DFT (r2SCAN) run on NbPd₆Au₅ in Cmmm, no. 65 finished: interband part of Im ε(ω) at a photon energy of 0.5 eV = 66, interband part of Im ε(ω) at a photon energy of 0.75 eV = 47, interband part of Im ε(ω) at a photon energy of 1 eV = 44, interband part of Im ε(ω) at a photon energy of 1.25 eV = 42, interband part of Im ε(ω) at a photon energy of 1.5 eV = 42, interband part of Im ε(ω) at a photon energy of 2 eV = 33
DFT (r2SCAN) run on Ca4Ga3 in R-3m finished: interband part of Im ε(ω) at a photon energy of 3 eV = 5.7, interband part of Im ε(ω) at a photon energy of 5 eV = 4.5
DFT (r2SCAN) run on Ba₂MgCu₃As₄ in P4̄m2, no. 115 finished: interband part of Im ε(ω) at a photon energy of 0.5 eV = 8.8, interband part of Im ε(ω) at a photon energy of 0.75 eV = 7.2, interband part of Im ε(ω) at a photon energy of 1 eV = 5.9, interband part of Im ε(ω) at a photon energy of 1.25 eV = 5.1, interband part of Im ε(ω) at a photon energy of 1.5 eV = 5.3, interband part of Im ε(ω) at a photon energy of 2 eV = 6.4
DFT (r2SCAN) run on CaNiCu2Ga4 in R-3m finished: interband part of Im ε(ω) at a photon energy of 3 eV = 14, interband part of Im ε(ω) at a photon energy of 5 eV = 7.8
DFT (r2SCAN) run on Sc₄NCl₆ in Pbam, no. 55 finished: interband part of Im ε(ω) at a photon energy of 0.5 eV = 3.6, interband part of Im ε(ω) at a photon energy of 0.75 eV = 4.7, interband part of Im ε(ω) at a photon energy of 1 eV = 2.1, interband part of Im ε(ω) at a photon energy of 1.25 eV = 2.2, interband part of Im ε(ω) at a photon energy of 1.5 eV = 3.1, interband part of Im ε(ω) at a photon energy of 2 eV = 7.7
DFT (r2SCAN) run on Ca₃In in P6₃/mmc, no. 194 finished: interband part of Im ε(ω) at a photon energy of 3 eV = 6.3, interband part of Im ε(ω) at a photon energy of 5 eV = 3.6
DFT (r2SCAN) run on BaPd₂SnS₄ in I4̄2m, no. 121 finished: interband part of Im ε(ω) at a photon energy of 3 eV = 4.4, interband part of Im ε(ω) at a photon energy of 5 eV = 5.7
DFT (r2SCAN) run on Zr₂IrPt in Pmc2₁, no. 26 finished: interband part of Im ε(ω) at a photon energy of 3 eV = 18, interband part of Im ε(ω) at a photon energy of 5 eV = 13
DFT (r2SCAN) run on Ba₂Pt₅Au₁₂ in R3̄m, no. 166 finished: interband part of Im ε(ω) at a photon energy of 0.5 eV = 54, interband part of Im ε(ω) at a photon energy of 0.75 eV = 32, interband part of Im ε(ω) at a photon energy of 1 eV = 24, interband part of Im ε(ω) at a photon energy of 1.25 eV = 23, interband part of Im ε(ω) at a photon energy of 1.5 eV = 26, interband part of Im ε(ω) at a photon energy of 2 eV = 18
DFT (r2SCAN) run on SrMgAg₄ in F4̄3m, no. 216 finished: interband part of Im ε(ω) at a photon energy of 3 eV = 6.1, interband part of Im ε(ω) at a photon energy of 5 eV = 2.4
DFT (r2SCAN) run on Sc12Ni5Al in Immm finished: interband part of Im ε(ω) at a photon energy of 3 eV = 12, interband part of Im ε(ω) at a photon energy of 5 eV = 5.6
DFT (r2SCAN) run on Mg₆Ag₂In in Immm, no. 71 finished: interband part of Im ε(ω) at a photon energy of 3 eV = 4.7, interband part of Im ε(ω) at a photon energy of 5 eV = 1.1
DFT (r2SCAN) run on AgCu₂GeS₄ in I4̄2m, no. 121 finished: interband part of Im ε(ω) at a photon energy of 0.5 eV = 17, interband part of Im ε(ω) at a photon energy of 0.75 eV = 6.1, interband part of Im ε(ω) at a photon energy of 1 eV = 3.8, interband part of Im ε(ω) at a photon energy of 1.25 eV = 1.6, interband part of Im ε(ω) at a photon energy of 1.5 eV = 0.90, interband part of Im ε(ω) at a photon energy of 2 eV = 0.40
DFT (r2SCAN) run on layered perovskite distrontium ruthenate in I4/mmm, no. 139 finished: interband part of Im ε(ω) at a photon energy of 3 eV = 2.1, interband part of Im ε(ω) at a photon energy of 5 eV = 2.1
DFT (r2SCAN) run on Fe₆Zn₂B in Fm3̄m, no. 225 finished: interband part of Im ε(ω) at a photon energy of 0.5 eV = 61, interband part of Im ε(ω) at a photon energy of 0.75 eV = 52, interband part of Im ε(ω) at a photon energy of 1 eV = 32, interband part of Im ε(ω) at a photon energy of 1.25 eV = 28, interband part of Im ε(ω) at a photon energy of 1.5 eV = 30, interband part of Im ε(ω) at a photon energy of 2 eV = 19
DFT (r2SCAN) run on La4Rh12B3As in Im-3m finished: interband part of Im ε(ω) at a photon energy of 3 eV = 17, interband part of Im ε(ω) at a photon energy of 5 eV = 13